Rh3ScSi7 (R-3c), Ge_Si defect (8-fold site), 1-in-28 replacement | HSE06 (remark: doubtful: it includes the strain energy of another functional's geometry) | energy of substitution: 0.44 eV
Sb3AsS6 (P21/m), Bi_S defect (site 3 of 6), 1-in-24 replacement | MS-PBEl (remark: doubtful: it includes the strain energy of another functional's geometry) | energy of substitution: 0.87 eV
Y2Mg9Sr (C2/m), Ca_Mg defect (site 2 of 3), 1-in-27 replacement | optB88-vdW (remark: doubtful: it includes the strain energy of another functional's geometry) | energy of substitution: 0.44 eV
Nb3HfC4 (Cmmm), Ta_Nb defect (site 1 of 2), 1-in-12 replacement | PBEsol | energy of substitution: -0.17 eV
Nb4TaSr2O9 (P4/mmm), Se_O defect (next to 2 Ta), 1-in-18 replacement | BEEF-vdW (remark: doubtful: it includes the strain energy of another functional's geometry) | energy of substitution: 4.16 eV
ordered PtSSe0.5Te0.5 (P3m1), Sb_Te defect (site 2 of 2), 1-in-6 replacement | r²SCAN+D3(BJ) | energy of substitution: 0.03 eV
L12 Pd3Ti, Co_Ti defect, 1-in-8 replacement | r²SCAN | energy of substitution: 2.56 eV
CoAgAl3 (P3m1), Ga substituting for Al (8-fold site), 1 in 18 | r²SCAN | energy of substitution: 0.26 eV
Sn4Cu3PdLa2 (C222), Sb_Sn defect (site 2 of 3), 1-in-12 replacement | r²SCAN+SOC | energy of substitution: -0.09 eV
L21 GaIr2Mn, Fe_Mn defect, 1-in-8 replacement | r²SCAN | energy of substitution: 0.34 eV
TaLaBa2O6 (R-3), Mg_Ta defect, 1-in-4 replacement | r²SCAN | energy of substitution: 9.72 eV
IrBa6O2 (C2/m), Ca_Ba defect (next to 3 O), 1-in-18 replacement | r²SCAN | energy of substitution: -0.01 eV